Computed values

* rutile titanium dioxide, Si in an interstitial position, Δμi = 0 for all elements, relative to the elemental phases: HSE06 hybrid DFT (remark: a lower state may be missing; not checked against measurements) ΔHf (EF = E_VBM + Eg/2) -6.44 eV, favored charge state for the Fermi level at the gap center 4 e, E_f(q = +4, EF = E_VBM) -13.26 eV
* trigonal tellurium (P3_121), B in an interstitial position, Δμi = 0 for all elements, relative to the elemental phases: r2SCAN+rVV10 with HSE06 band edges (remark: an unsure finite-size correction; a lower state may be missing; not checked against measurements) ΔHf (EF = E_VBM + Eg/2) 2.39 eV, favored charge state for the Fermi level at the gap center 1 e
* β-gallium oxide (C2/m), Pt in an interstitial position, Δμi = 0 for all elements, relative to the elemental phases: HSE06 hybrid DFT (remark: a lower state may be missing; a hybrid suits this metal reservoir poorly; not checked against measurements) ΔHf (EF = E_VBM + Eg/2) 4.06 eV, favored charge state for the Fermi level at the gap center 2 e, E_f(q = +4, EF = E_VBM) -3.69 eV, E_f(q = +2, EF = E_VBM) -0.16 eV, E_f(q = 0, EF = E_VBM) 4.93 eV
* monoclinic zirconia (P2_1/c), substitutional Ca on the Zr site, Δμi = 0 for all elements, relative to the elemental phases: r2SCAN with HSE06 band edges (remark: not checked against measurements) ΔHf (EF = E_VBM + Eg/2) 3.73 eV, favored charge state for the Fermi level at the gap center -2 e
* rhombohedral barium titanate, substitutional Sr on the Ba site, Δμi = 0 for all elements, relative to the elemental phases: r2SCAN with HSE06 band edges (remark: not checked against measurements) ΔHf (EF = E_VBM + Eg/2) -0.11 eV, favored charge state for the Fermi level at the gap center 0.00 e
* HfZrO4 (HZO) (P-1), Si in an interstitial position, ordered structure, atoms exchanged with the bulk elements: HSE06 hybrid DFT (remark: a lower state may be missing; not checked against measurements) ΔHf (EF = E_VBM + Eg/2) 0.21 eV, favored charge state for the Fermi level at the gap center 4 e, E_f(q = +4, EF = E_VBM) -10.69 eV, E_f(q = +2, EF = E_VBM) -3.51 eV, E_f(q = 0, EF = E_VBM) 5.20 eV
* 2H-tungsten disulfide, substitutional Au on the W site, Δμi = 0 for all elements, relative to the elemental phases: r2SCAN+rVV10 with HSE06 band edges (remark: not checked against measurements) ΔHf (EF = E_VBM + Eg/2) 6.85 eV, favored charge state for the Fermi level at the gap center -1 e
* alpha-quartz GeO2 (P3121), F on O's site, with the pure elements as reservoirs: HSE06 hybrid DFT (remark: not checked against measurements) ΔHf (EF = E_VBM + Eg/2) -0.45 eV, favored charge state for the Fermi level at the gap center 1 e, E_f(q = +1, EF = E_VBM) -3.38 eV, E_f(q = -1, EF = E_VBM) 5.28 eV